First-principles data

Formula; Space group; Case; Method; Remark; Result
ordered In1.5Ga0.5S3; R3; +3% biaxial strain in (0001), no Poisson relaxation; r2SCAN; -; "direction-averaged hole mass mh (harmonic mean) 0.758 m0; strain energy 23.72 meV/atom; ⟨σ∥⟩ (tension positive) 5.564 GPa"
3R-MoTe2; R3m; -; LDA; doubtful; direction-averaged hole mass mh (harmonic mean) 1.562 m0
Zn8S2Se3Te3; Pm; -4.5% biaxial strain in the (001) plane, other dimensions held; PBE; -; "direction-averaged hole mass mh (harmonic mean) 0.263 m0; strain energy 45.08 meV/atom; ⟨σ∥⟩ (tension positive) -6.968 GPa"
BaInAs; P3m1; -; PBE; -; "direction-averaged hole mass mh (harmonic mean) 0.249 m0; GH 17.57 GPa; Young's modulus E in the Hill approximation 44.95 GPa; elastic stiffness c11 61.13 GPa; elastic stiffness c12 19.94 GPa"
beta-Si3N4; -; +1.5% biaxial strain in (0001), no Poisson relaxation; GFN1-xTB (tight binding); -; "direction-averaged hole mass mh (harmonic mean) 1.776 m0; strain energy 7.408 meV/atom; ⟨σ∥⟩ (tension positive) 6.763 GPa"
ZnN2H4Se; P21; -; PBEsol; -; "direction-averaged hole mass mh (harmonic mean) 0.538 m0; GH 13.59 GPa; Young's modulus E in the Hill approximation 34.16 GPa; Poisson's ratio (Hill) 0.257; polycrystalline P-wave velocity 3.528 km/s"
LaYLu2O6; Pm; +2% uniaxial strain along [100], other dimensions held; revTPSS; -; "direction-averaged hole mass mh (harmonic mean) 0.973 m0; strain energy -7.741 meV/atom; uniaxial stress σ (positive in tension) 3.580 GPa"
InGa2Al3N6; Cm; under uniaxial strain of +1% in the [001] direction; PBEsol; -; "direction-averaged hole mass mh (harmonic mean) 0.678 m0; strain energy 1.082 meV/atom; uniaxial stress σ (positive in tension) 3.134 GPa"
Tl2Ga2SeTe3; Fmm2; -; PBEsol; doubtful: the gap is so narrow that the bands may be inverted; direction-averaged hole mass mh (harmonic mean) 0.358 m0
As2SeS2; -; sheet; RPBE; -; direction-averaged hole mass mh (harmonic mean) 0.899 m0
ordered WS0.25Se1.75; Pm; (001) in-plane biaxial strain of +0.5%; GFN1-xTB (tight binding); -; "direction-averaged hole mass mh (harmonic mean) 0.755 m0; strain energy 0.593 meV/atom; ⟨σ∥⟩ (tension positive) 1.022 GPa"
Ge2SbS2I3; Cmcm; P = 1 GPa; PBEsol; doubtful; direction-averaged hole mass mh (harmonic mean) 1.397 m0